DFT results

| compound | system | theory | d_max from N to its first coordination shell [angstrom] | average transverse strain [%] |
|---|---|---|---|---|
| gamma-P3N5 | -3.6% uniaxial strain along [001] | DFT (PBEsol) | 1.748 | 0.309 |